First-principles data

* 14H-carborundum, (10-10) in-plane biaxial strain of +1.5%: MACE-MPA-0 (machine-learned potential) elastic strain energy 7.394 meV atom⁻¹, average in-plane normal stress (+ tensile, − compressive) 7.330 GPa
* AlGa₂BP₄ in Pm, -4.5% biaxial strain in (001), no Poisson relaxation: DFT-PBEsol elastic strain energy 60.83 meV atom⁻¹, average in-plane normal stress (+ tensile, − compressive) -13.30 GPa
* Zr₃HfO₈ in Pmm2, (100) in-plane biaxial strain of +2.4%: PET-OMat-S (machine-learned potential) elastic strain energy 9.643 meV atom⁻¹, average in-plane normal stress (+ tensile, − compressive) 5.113 GPa
* SnGe3Te4 in C2/m, -3.6% uniaxial strain along [100]: DFT (LDA) elastic strain energy 7.371 meV atom⁻¹, σ (uniaxial, tension positive) -2.342 GPa
* wurtzite zinc(II) selenide, (0001) in-plane biaxial strain of +1.5%: Stillinger-Weber (force field) elastic strain energy 3.535 meV atom⁻¹, average in-plane normal stress (+ tensile, − compressive) 1.722 GPa
* Cd₂ZnMg₃S₃Se₃ in Cm, -3% uniaxial deformation along [010]: PET-MAD-S 1.6 (machine-learned potential) elastic strain energy 4.128 meV atom⁻¹, σ (uniaxial, tension positive) -1.787 GPa
* Co3S4 in Fd-3m, +1.2% shear strain between [110] and [001]: SevenNet-l3i5 (machine-learned potential) elastic strain energy 0.234 meV atom⁻¹, tangential stress 0.438 GPa
* Al₄GaInAs₆ in C222, (001) in-plane biaxial strain of +2.4%: PET-MAD-S 1.6+D3(BJ) (machine-learned potential) elastic strain energy 7.882 meV atom⁻¹, average in-plane normal stress (+ tensile, − compressive) 2.222 GPa